When LiCa2Mn2P3 (space group Cmcm) is calculated with DFT-r2SCAN, the net spin moment is 0.0 μB/atom.
We ran r²SCAN+rVV10 on Zn2TiTe4 (space group P21/m) and found that its net spin moment is 0.0 μB/atom.
When HfCrSn2 (space group Cmmm) is calculated with DFT-r2SCAN, the net spin moment is 0.0 μB/atom.
When SrGdMnCrO6 (space group P21) is calculated with r²SCAN+U (remark: the magnetic order is undecided), the net spin moment is 0.7 μB/atom.